Calculated properties

Compound	Space group	Functional	Refractive index at long wavelengths	Electronic permittivity	Refractive index at 589 nm	Birefringence at long wavelengths	Birefringence at 589 nm	Onset of direct absorption at 1 per μm [eV]
ordered CdTe0.75Se0.25	R3m	r²SCAN+rVV10 shifted to the HSE06 gap	2.65	7.04	2.86	0.017	0.028	1.28